Computed values

At the HSE06 level, Ga₃Pt₂ (space group P3̄m1) (cell and coordinates from the r²SCAN meta-GGA) shows a Fermi velocity averaged over the Fermi surface of 11.4 ×10⁵ m/s.

At the HSE06-D3//r²SCAN+rVV10 level, Hf(NEt2)4 adsorbed on amorphous Al2O3 with 7.2 OH per nm² (coverage 0.45 per nm², reacted: HfC16H41N4 (with H from the surface, on O)) (remark: not checked against measurements; one small patch, and a learned potential made the glass; the surface is metastable, as it has a lower form; other products may be lower) shows a reactive adsorption energy E_ads vs. gas-phase adsorbate (more negative = stronger binding) of -2.56 eV.

According to HSE06-D3(BJ)//r²SCAN+rVV10, HfCl4 adsorbed on a full inhibitor layer of butylphosphonic acid (bound by BuPO3H2 + OH* → PC4H10O3* + H2O; 4.5 per nm²) on hydroxylated m-ZrO₂(1̄11) with 4.5 bridging OH/nm² (1.33 nm² of surface per supercell) (remark: not checked against measurements; includes a rearrangement of the surface; the reference layer relaxed to a lower form) has an adsorption energy for molecular (undissociated) adsorption, negative if favourable of -1.42 eV.

At the transition-state theory on r²SCAN+rVV10 level, the reaction Mo(NtBu)2(NMe2)2 → Mo(NtBu)2(NMe2)* + NMe2* (Mo(NtBu)2(NMe2)2 = bis(tert-butylimido)bis(dimethylamido)molybdenum) at a full inhibitor layer of acetylacetone (enol) (bound by Hacac → C5H7O2* + ½ H2; 2.7 per nm²), less one molecule per cell, on clean (110) surface of tungsten (1.48 nm² supercell, gas pressure 10 Pa) (remark: not checked against measurements; its electronic state is in doubt; with estimated vibrations) shows an Arrhenius activation energy at 250 °C, relative to the adsorbed state of 1.03 eV, a log10(ν / s⁻¹) of the reaction out of the adsorbed state at 250 °C of 13.1, a lg(k/s⁻¹) for the reaction starting from the adsorbed state, 250 °C of 3.1 and a log10 of the forward turnover frequency in s⁻¹ at 250 °C, neglecting the reverse reaction of -7.1.

At the r²SCAN+rVV10 level, a free-standing (011) film of 8 cation layers cut from polar orthorhombic (Pca21) Hf0.5Zr0.5O2 (polar axis c, Hf and Zr in alternate planes, with 1 × (O²⁻ added on the positive face and O²⁻ taken off on the negative face) per 37 Å² cell) (remark: not checked against measurements; it may have no barrier to the lower form; only metastable; the k-mesh can miss a band edge) shows an electron affinity from the bulk CBM at the positive polar surface of 2.65 eV and an electron affinity from the bulk CBM at the negative polar surface of 1.19 eV.

According to r2SCAN, the O_N substitutional defect at the (112̄1) twin boundary in WC-type TaN (solute at its minimum-energy site, area per solute 0.66 nm²) has a shortest O–Ta interatomic distance involving the solute of 2.15 Å, a shortest O–N interatomic distance involving the solute of 2.79 Å, a net Bader charge of the O solute of -1.33 e and a Voronoi atomic volume of segregated O of 11.8 Å³.

According to HSE06 (relaxed in HSE06), H interstitial in 1:3:2 (In:Ga:Zn) amorphous In-Ga-Zn oxide (remark: a learned potential made the glass; not checked against measurements) has an inter-site standard deviation of the lowest single-step proton migration barrier between O atoms, charge +1 of 0.23 eV.

According to ωB97M-V without VV10//ωB97X-D3(BJ), gaseous CrOF (name: fluorooxochromium) has a dipole moment of 2.20 D.

According to transition-state theory on ωB97M-V//r²SCAN+rVV10, the reaction O-H* + HfCp(NMe2)3 → O-Hf(C5H5)(NMe2)2* + HNMe2 (HfCp(NMe2)3 = (cyclopentadienyl)tris(dimethylamido)hafnium) at a full inhibitor layer of ethanethiol (bound by EtSH + OH* → C2H5S* + H2O; 3.3 per nm²), less one molecule per cell, on amorphous HfO₂ with 6.7×10¹⁴ OH/cm² (1.19 nm² supercell, gas pressure 10 Pa) (remark: not checked against measurements; a lower path may exist; one patch of a glass that a learned potential made; with estimated vibrations) has a lg(k/s⁻¹) for the reaction starting from the adsorbed state, 250 °C of -4.9.

According to harmonic transition-state theory on r²SCAN+rVV10//rev-vdW-DF2, MoO₂Br₂(a) → MoOBr₂(a) + O(a) on the Mo(110) surface with a preadsorbed hydrogen density of 10.7 atoms/nm² (slab area 1.12 × 10⁻¹⁴ cm² per cell) (remark: the same calculation in rev-vdW-DF2 missed its lab check on clean surfaces' barriers; the layer rearranges into a higher form than its reference, and a lower one may exist; may be too fast, as any rise to the separated fragments isn't counted) has a log₁₀ of the reaction probability per gas-surface collision at 300 °C, without blocking by the layer of 0.0.

At the r²SCAN+rVV10 level, the reaction O-H* + SiMe3(NC4H8) → O-SiMe2(NC4H8)* + CH4 (first ligand exchange) on α-cristobalite SiO₂(101) with single silanols (one OH per surface Si) at 4.9 per nm² (slab model with a 1.63 nm² lateral cell) shows a Bader partial charge of the reacting oxygen atom at the transition state of -1.57 e, a Bader partial charge of the reacting hydrogen atom at the transition state of 0.23 e, a Bader partial charge of the reacting silicon atom at the transition state of 2.96 e and a Bader partial charge of the reacting carbon atom at the transition state of -0.46 e.

At the r²SCAN+rVV10//rev-vdW-DF2 level, CH₃ loss from Si(CH₃)₃(OC(CH₃)(CHC(CH₃)(O)))* to give Si(CH₃)₂(OC(CH₃)(CHC(CH₃)(O)))* and CH₃* on Ir(111) (remark: not checked against measurements) shows a ΔE_rxn (species adsorbed separately) of -0.83 eV.

According to r²SCAN+rVV10//rev-vdW-DF2, Mn(SiCl₃)(CO)₅(cr) (molecular solid, P21/c, 8 f.u. per primitive cell) (remark: the same calculation in rev-vdW-DF2 missed its lab check on differences between like compounds) has a magnitude of the static lattice energy (vibrations neglected) of 97.3 kJ mol⁻¹ and a sublimation enthalpy ΔH_sub at 298 K of 91.3 kJ mol⁻¹.

At the HSE06 on r²SCAN+rVV10 geometries level, the monoclinic P21/c phase of Hf₀.₅Zr₀.₅O₂ with 1.56% uncompensated vacancies on the O sublattice (in-plane cell vectors of the polar phase's (001) plane scaled by -2% biaxial strain, own orientation of lowest energy, one special quasi-random Hf₁₆Zr₁₆O₆₃ cell) (remark: not checked against measurements) shows a film energy relative to the polar orthorhombic phase (Pca2_1) film of -46.4 meV per formula unit.

At the r²SCAN+rVV10 with PBEsol's Born charges and ε∞ level, CdSnO₃ perovskite (orthorhombic Pnma, pseudocubic axes a ≤ b ≤ c, single domain at 0 K, cell clamped at its zero-stress geometry) shows a smallest principal value of the zero-frequency dielectric tensor of 14.8, an intermediate principal static dielectric constant of 15.6 and a largest principal zero-frequency dielectric constant of 44.1.

According to r²SCAN + a Boltzmann size-effect model, CuS₂ (space group Pnnm) ((100) surface orientation, [001] transport direction, no grain boundaries, purely diffuse surface scattering) (remark: not checked against measurements; its bulk resistivity comes from a calculation that missed its lab check) has a line resistivity at 295 K (5 nm CD, aspect ratio 1) of 48.0 uOhm cm, a line resistivity at 295 K (10 nm CD, aspect ratio 1) of 35.7 uOhm cm and a line resistivity at 295 K (20 nm CD, aspect ratio 1) of 29.7 uOhm cm.

According to HSE06-D3(BJ)//r²SCAN+rVV10, the reaction MoCl5 → MoCl4* + Cl* at a full inhibitor layer of (dimethylamino)trimethylsilane (bound by SiMe3(NMe2) + H* → SiC3H9* + C2H7N; 3.4 per nm²) on amorphous TiO₂ with 4.1×10¹⁴ OH/cm² (1.46 nm² of surface per supercell) (remark: not checked against measurements; from a constrained structure, not a true saddle; one patch of a glass that a learned potential made; the top may be a constrained point on the way into the layer) has a ΔETS (vs. separated reactants) of -0.12 eV and a transition-state energy difference between the inhibited and uninhibited surfaces (inhibited − uninhibited, each at its best site) of 1.45 eV.

At the ωB97M-V/C-PCM//B3LYP-D4 level, the aqueous cleavage of the Si-O bond of SiF2-O in the ring SiF2O(SiH2O)2 (a cluster model of strained SiO2) by acid hydrolysis with H3O⁺ (associative pathway, 3 additional explicit waters, etchant concentration 1 mol/L) (remark: this method missed its lab check; in ωB97M-V/SMD it lies below a neighboring minimum, so is no barrier from that side; probably too high, as the hydronium must stay beside the bond) shows a free energy of the Si–O bond-forming transition state TS1 relative to the isolated reactants at 25 °C of 79.6 kJ mol⁻¹ and a Gibbs free energy of TS3 (Si-O bond cleavage and H transfer) relative to the separated reactants at 25 °C of 75.0 kJ mol⁻¹.

At the CCSD(T)//ωB97X-D3(BJ) level, the gas-phase ion-pair formation e⁻ + SnClI2 → SnClI⁺ + I⁻ + e⁻ (remark: not checked against measurements) shows a thermodynamic threshold energy at 0 K of 7.13 eV.

According to ωB97M-V//ωB97X-D3(BJ), gaseous Ga(allyl)3 (name: tris(allyl)gallium) (remark: not checked against measurements) has a vertical ionization potential of 8.28 eV, an ionization energy (adiabatic) of 7.52 eV, an EA (adiabatic) of 0.49 eV and an anion vertical detachment energy of 1.38 eV.

At the LAK level, the Nb_Hf substitutional defect in the Ti₃AlC(001)/m-HfO₂(001)/Ti₃AlC(001) heterostructure (distance 2.2 Å to the electrode's outermost atomic plane, interface 1, bonds to 6 O, 7.5×10¹³ cm⁻²) (remark: one site in one model; far spins add noise; not checked against measurements) shows a formation energy at the electrode's Fermi level (against bcc Nb and hcp Hf) of 2.42 eV.

At the r2SCAN level, a suspended 0.48 nm diameter [001]-oriented nanowire of Al₂Cu (space group I4/mcm) (6 atoms/cell, cell formula Al₄Cu₂, 300 K, I ∥ wire axis) (remark: not checked against measurements) shows a G_ball (ΔEF = -0.2 eV) of 2.94 G₀, a G_ball (ΔEF = -0.1 eV) of 1.74 G₀, a G_ball (ΔEF = +0.1 eV) of 1.60 G₀ and a G_ball (ΔEF = +0.2 eV) of 3.89 G₀.

At the ωB97X-D3(BJ) level, gaseous MoO2(OEt)⁻ (singlet, anion of: ethoxodioxomolybdenum) shows a minimum center–ligand bond length r(Mo–O) of 1.715 Å, a center-to-ligand d_max(Mo–O) of 1.913 Å, a minimum bond angle θ(O–Mo–O) of 117 ° and a widest O–Mo–O angle of 122 °.

According to PBEsol, P42/nmc-phase ZrO₂ whose cation sites are 12.5% Gd and whose O sites are 3.12% vacant, the vacancies compensating the dopant (stress-free, Zr₂₈Gd₄O₆₂ SQS supercell, one configuration) (remark: not checked against measurements; the cell is held, and may deform if free) has a mean optical dielectric constant of 5.42.

At the B2GP-PLYP-D3(BJ)//ωB97X-D3(BJ) level, the process e⁻ + W(CO)₄(N₂) → W(CO)₃(N₂)⁻ + CO (DEA, gas phase) (remark: not checked against measurements) shows a thermodynamic threshold energy at 0 K of 0.26 eV.

According to transition-state theory on HSE06-D3(BJ)//r²SCAN+rVV10 with a CCSD(T) cluster correction, the reaction SiCl2(g) + Cl* → SiCl3* (insertion in a surface bond) at a surface Si atom on Cl-passivated Si(111) (slab model with a 1.15 nm² lateral cell) (remark: not checked against measurements) has a log10 of the reaction rate per free site in s⁻¹ from the gas at 1 Torr and 400 °C of -5.9, a log10 of the reaction rate per free site in s⁻¹ from the gas at 1 Torr and 600 °C of -4.3, a log10 of the reaction rate per free site in s⁻¹ from the gas at 1 Torr and 800 °C of -3.3, a log10 of the reaction rate per free site in s⁻¹ from the gas at 1 Torr and 1000 °C of -2.6, a log10 of the rate constant in s⁻¹ from the adsorbed state at 400 °C of 2.5 and a log10 of the rate constant in s⁻¹ from the adsorbed state at 600 °C of 4.4.

At the r2SCAN level, an H atom (of a hydroxyl; nearest O at 1.028 and 1.47 Å; its O has Ga at 1.92 Å (which has 5 O), In at 2.26 Å (6 O), In at 2.54 Å (6 O)) at interstitial H (charge -1; as a hydroxyl; nearest metals Ga at 2.3 Å, Zn at 2.5 Å, Ga at 2.6 Å, In at 2.8 Å and In at 2.8 Å) in a-InGaZnO (In:Ga:Zn = 3:2:1) (remark: such values missed their lab check, which had only other elements; a learned potential made the glass; metals trap two of the electrons, and in HSE06 such forms are almost never as stable as charge +1; includes a lasting rearrangement of the glass) shows a ²H quadrupolar coupling constant (C_Q) of 0.139 MHz and a η (EFG) of 0.06.

According to DD-PBE0 on r²SCAN+rVV10 geometries, Hf-alloyed anatase TiO₂ with 1 Hf on the Ti sublattice per 8 formula units ((001) layer biaxially strained by +2%, P2 space group) (remark: not checked against measurements) has a calculated band gap Eg of 3.54 eV.

At the r2SCAN level, a Zn atom (bonded to 5 O; to 4 O without the defect; 3.97 Å from the defect) at an O vacancy holding one H (charge -1; as H on metal; the missing O was bonded to 1 In, 2 Ga and 1 Zn; nearest metals Zn at 1.6 Å, In at 2.0 Å, Ga at 2.3 Å, In at 3.2 Å and Ga at 3.4 Å) in low-density amorphous InGaZnO₄ (5.24 g/cm³) (remark: such values missed their lab check; a learned potential made the glass; it may ionize in a larger cell; metals trap two of the electrons, and in HSE06 such forms are almost never as stable as charge +1) shows a C_Q(⁶⁷Zn) of 15.0 MHz and a η (EFG) of 0.84.

According to DD-PBE0 on HSE06 geometries, Nᵢ in monoclinic Ga₂O₃ (charge +1, spin 1, about Cs symmetry, nucleus: Ga with 4 O at 1.83 to 1.86 Å, 3.08 Å from the atom with the most spin) has a net unpaired spin inside the atomic Voronoi polyhedron of 0.001 electrons.

According to rev-vdW-DF2, Mo in place of one Al atom 5.5 Å below the Al-terminated γ-TiAl(110) surface (indices of the four-atom cell) has a height of Mo relative to the top atomic plane of the clean surface of -5.53 Å, a Mo displacement from the ideal lattice site of 0.01 Å, a Mo–Ti nearest-neighbour distance of 2.77 Å, a Mo–Al nearest-neighbour distance of 2.81 Å, an atoms-in-molecules (AIM) charge of molybdenum of -1.48 e and a Δr_max (host atoms) of 0.08 Å.

At the harmonic transition-state theory on rev-vdW-DF2 level, the reaction Si2H6* + I* → SiH3SiH2* + HI* on Si-terminated NbSi2(10-12) (remark: this method missed its lab check on barriers; only an estimate, as no saddle converged) shows a log₁₀(k1/s⁻¹), forward step, per site with θ = 1 for each adsorbed reactant, T = 200 °C of -0.3, a log₁₀(k1/s⁻¹), forward step, per site with θ = 1 for each adsorbed reactant, T = 300 °C of 2.1, a log₁₀(k1/s⁻¹), forward step, per site with θ = 1 for each adsorbed reactant, T = 400 °C of 3.8 and a common logarithm of the rate constant of the back reaction in s⁻¹ per site, at 300 °C and unit coverages of 8.7.